Computed values

With SevenNet-l3i5 (machine-learned potential), we obtain for SrCaNiSi3 [P-62m, no. 189] a mixing energy relative to Ca2NiSi3 and Sr2NiSi3 in the P-62m structure of -15.16 meV atom⁻¹.